Within AM05, W substituting for Mg in MgBi2O6 (P42/mnm) (1 in 4) is found to have a calculated occupied-unoccupied gap of 0.000 eV.
Pb<sub>In</sub> (site 2 of 3) in monoclinic In<sub>3</sub>Ga<sub>3</sub>B<sub>2</sub>As<sub>8</sub> (Pm) (1 in every 6 substituted) was studied in AM05, where its calculated occupied-unoccupied gap equals 0.000 eV.